Calculated properties

Formula, Symmetry, Method, E_form [eV per atom]
MgMn2Rh2P4, P21/m, r²SCAN+rVV10, -0.64